amorphous InGaZnO4, O atom (bonded to 2 In and 2 Zn; 2.75 Å from the defect) at interstitial H (charge +1; as a hydroxyl; nearest metals Zn at 2.5 Å, Zn at 2.5 Å, In at 2.6 Å, In at 2.8 Å and In at 3.1 Å) / r2SCAN (remark: such values missed their lab check; a learned potential made the glass; includes a lasting rearrangement of the glass) / ¹⁷O C_Q: -2.43 MHz / EFG tensor asymmetry: 0.36